r2SCAN meta-GGA predicts that a (110)-oriented surface of BaGa2O3S (#44) (S termination above GaO, from the bulk band edges) has an E_vac − E_VBM of 6.95 eV.
r2SCAN meta-GGA predicts that a (10-11)-oriented surface of BNdPt2 (#180) (half a layer of Nd termination above NdPt) has an average surface stress (fxx + fyy)/2 (positive in tension) of 1.8 N/m.
HSE06 hybrid DFT gives the complex formed by interstitial nitrogen and boron on the gallium site in wurtzite GaN a defect magnetic moment μ in the q = +3 state of 0 Bohr magnetons, a defect magnetic moment μ in the q = +2 state of 1 Bohr magnetons, a defect magnetic moment μ in the q = +1 state of 2 Bohr magnetons, a defect magnetic moment μ in the q = 0 state of 1 Bohr magnetons and a defect magnetic moment μ in the q = -1 state of 0 Bohr magnetons.
HSE06 hybrid DFT predicts that In on Ga's site next to N on As's site in zinc-blende GaAs (F-43m) has a complex binding energy (EF at the VBM, energy cost of separating the pair) of 0.27 eV, a complex binding energy (EF at midgap, energy cost of separating the pair) of 0.27 eV, a complex binding energy (EF at the CBM, energy cost of separating the pair) of 0.27 eV and a complex binding energy (neutral pair from neutral constituents, energy cost of separating the pair) of 0.27 eV.
HSE06 hybrid DFT gives a (101)-oriented surface of As2FeInO8 (#119) (In termination above 2 O, from the bulk band edges) an E_vac − E_CBM of 5.89 eV.
r2SCAN+rVV10 predicts that a (100)-oriented surface of Te4V (#124) (Te termination above Te and V) has a work function φ of 4.43 eV.
r2SCAN+rVV10 with HSE06 band edges gives lithium on the strontium site in P3ScSr3 (#14) (4e site at (0.31, 0.74, 0.79), most favorable growth conditions for the defect) a formation energy (charge +3, Fermi level at VBM) of 1.35 eV, a formation energy (charge +2, Fermi level at VBM) of 2.05 eV, a formation energy (charge +1, Fermi level at VBM) of 2.21 eV, a formation energy (charge 0, Fermi level at VBM) of 2.21 eV and a formation energy (charge -1, Fermi level at VBM) of 2.58 eV.
r2SCAN meta-GGA gives a (115)-oriented surface of O13V6 (#69) (O (out of 5 O) termination above 4 O (out of 5 O) and V) a work function φ of 5.74 eV.
HSE06 hybrid DFT gives a (10-1)-oriented surface of INaO6Pb2 (#14) (O termination above O and O, from the bulk band edges) an E_vac − E_CBM of 2.14 eV.
r2SCAN meta-GGA gives a neutral missing barium atom in B10Ba2O17 (#2) (2i site at (0.23, 0.48, 0.21), Ba-rich conditions) a formation energy E_f of 11.65 eV.
r2SCAN meta-GGA predicts that S_i diffusion in orthorhombic F3Y (q=+2) has a ΔEm ([0 1 0] direction) of 0.91 eV and an upper bound on the 3D migration barrier of 1.41 eV.
r2SCAN meta-GGA predicts that a (10-10)-oriented surface of kappa-phase Hf9Mo4Si (2 Hf termination above 2 Hf) has a work function φ of 3.38 eV.
HSE06 hybrid DFT predicts that a missing aluminum atom in Al2Ca3P4 (#15) has a trap level Et − Ev (3+/+) of 0.16 eV, a trap depth Ec − Et (3+/+) of 1.77 eV, a trap level Et − Ev (+/−) of 0.63 eV, a trap depth Ec − Et (+/−) of 1.30 eV, a trap level Et − Ev (−/3−) of 1.03 eV and a trap depth Ec − Et (−/3−) of 0.90 eV.
r2SCAN meta-GGA predicts that a (110)-oriented surface of rocksalt AsSc (#225) (half a layer of AsSc termination above AsSc) has a perpendicular relaxation of the outermost scandium atoms away from the slab's central plane of -0.28 Å and a perpendicular relaxation of the outermost arsenic atoms away from the slab's central plane of 0.02 Å.
HSE06 hybrid DFT gives a (102)-oriented surface of O3W (#14) (O termination above O and W, from the bulk band edges) an E_vac − E_CBM of 6.72 eV.
HSE06 hybrid DFT gives a (100)-oriented surface of P5Y (#11) (half a layer of Y termination above 3 P, from the bulk band edges) an E_vac − E_VBM of 4.91 eV.